DFT results

Formula & Case & Functional & Remark & Decadic logarithm of the uptake rate ratio r(Pt(111))/r(HfO$_2$) at 150 °C & Decadic logarithm of the uptake rate ratio r(Pt(111))/r(HfO$_2$) at 250 °C & Decadic logarithm of the uptake rate ratio r(Pt(111))/r(HfO$_2$) at 350 °C \\
\hline
pair of bare Pt(111) and, as its reference, amorphous HfO$_2$ with 6.7 OH/nm² & initial uptake of tetrakis(dimethylamido)hafnium with no inhibitor, precursor at 10 Pa & transition-state theory on rev-vdW-DF2//r2SCAN+rVV10 (no better than guessing on published processes) & this method missed its lab check on sticking probabilities; first steps on ideal surfaces, not a film's selectivity; one patch of a glass that a learned potential made; this approach missed its lab check on selectivity; uptake on Pt(111) may be too high & 0.0 & 0.0 & 0.2 \\